DFT results

Compound & Space group & Case & Method & Surface energy γ [J m-2] \\
\hline
Ga₅P₃Te₃(132) surface & Pmm2 & - & r²SCAN & 0.57 \\
HfTi2N3 & Immm & (010) surface & r²SCAN & 1.54 \\